crystal, space group, system, method, remark, substitutional energy [eV]
IrRh₂Ti₃, P4/mmm, "Nb_Ti (next to 8 Rh and 4 Ti), 1-in-12 replacement", PET-OMat-S (machine-learned potential), -, 0.87
InPd₂SbTi₂, Fdd2, "Cd_In, 1-in-4 replacement", DFT (r2SCAN), -, 1.19
AlIn₂Sb₃, P1, "Ge_Al, 1-in-6 replacement", hybrid DFT (HSE06), -, 0.42
CN₄Ti₈, P4̄m2, "W_Ti (site 1 of 4), 1-in-16 replacement", DFT-LDA, doubtful: it includes the strain energy of another functional's geometry, 1.66
Rh₇Y, Fm3̄m, "Ru_Rh (next to 12 Rh), 1-in-28 replacement", DFT (r2SCAN), -, 0.07
ilmenite cadmium metastannate, -, "Si_O, 1-in-24 replacement", SevenNet-l3i5 (machine-learned potential), -, 4.62
CSnY₃, R3̄m, "O_C, 1-in-7 replacement", DFT (PBEsol), -, -4.42
Ag₃O₈PdSc₃, C2/m, "Cu_Ag (site 2 of 2), 1-in-6 replacement", vdW-DF2, doubtful: it includes the strain energy of another functional's geometry, -0.24
Hf₂O₈SiTi, I4̄m2, "Sb_Ti, 1-in-4 replacement", AM05, doubtful: it includes the strain energy of another functional's geometry, 8.30
Ga₆SeTe₅, -, "Hg_Ga (site 2 of 6) in a sheet, 1-in-18 replacement", hybrid DFT (HSE06), doubtful: it includes the strain energy of another functional's geometry, 1.32
Al₂As₅In₃, I4̄m2, "Ge_In (site 2 of 2), 1-in-9 replacement", PBEsol+D3, doubtful: it includes the strain energy of another functional's geometry, 1.04
cobalt monoboride (CoB), I4₁/amd, "Fe_Co, 1-in-16 replacement", DFT (r2SCAN), doubtful: it includes the strain energy of another functional's geometry, -0.05
Ag₄Ge₂La₃Sn₂, C2/m, "In_Sn, 1-in-6 replacement", DFT (r2SCAN), -, 0.44
delafossite silver indium oxide, -, "Bi_Ag, 1-in-7 replacement", DFT-LDA, doubtful: it includes the strain energy of another functional's geometry, 0.29
La₄MgN, P1̄, "O_N, 1-in-6 replacement", MACE-MPA-0 (machine-learned potential), -, -3.00
ScNiAl4, P21/m, "Ga substituting for Al (4-fold site), 1 in 16", DFT (r2SCAN), -, 0.11
δ-AuSn, P6₃/mmc, "Pd_Au, 1-in-16 replacement", r²SCAN+D3(BJ)-ATM, -, -0.78
Li4TeO5, P-1, "N substituting for O (site 5 of 5), 1 in 20", DFT (PBEsol), -, 5.16
AgIn3P2Te2, P-4m2, "Sb substituting for In (next to 2 P and 2 Te), 1 in 12", SOGGA, doubtful: it includes the strain energy of another functional's geometry, 1.67
Sn2S3Te, -, "N substituting for S (site 2 of 3) in a sheet, 1 in 18", r²SCAN+SOC, doubtful: it includes the strain energy of another functional's geometry, 2.27
InMgRh₂, Fm3̄m, "Pt_Rh, 1-in-16 replacement", r²SCAN+rVV10, doubtful: it includes the strain energy of another functional's geometry, -0.51
Ga7BAs4Sb4, Amm2, "Se substituting for As (site 1 of 3), 1 in 8", hybrid DFT (HSE06), doubtful: it includes the strain energy of another functional's geometry, 0.61
Ca2Ru3O8, P1, "Sb substituting for Ru (site 2 of 3), 1 in 6", DFT (PBEsol), doubtful, -1.80
InGa4As2Sb3, R3m, "Se substituting for Sb (site 3 of 3), 1 in 9", PET-MAD-S 1.6 (machine-learned potential), -, -0.30